Computed values

| crystal | space group | theory | D(E) averaged from about 0.4 eV below to about 0.4 eV above EF [states/eV per atom] |
|---|---|---|---|
| HfSnS2Te2 | Cm, monoclinic | r²SCAN | 0.272 |